PBE+D3(BJ) gives TaNb3S8 (P-6m2) a density of 5.277 g/cm³, a ⟨d_NN⟩ of 2.466 Å, a cell length a of 3.302 Å, a unit-cell parameter c of 23.87 Å and an average nearest-neighbor distance at the 6-coordinate Nb site of 2.465 Å.

rVV10 predicts that orthorhombic AlBP2 (Amm2) has a density of 2.017 g/cm³, a ⟨d_NN⟩ of 2.002 Å, a cell length a of 7.340 Å, a length of lattice vector b of 3.523 Å, a unit-cell parameter c of 19.05 Å and a mean first-shell distance ⟨R⟩ for the P site of 2.001 Å.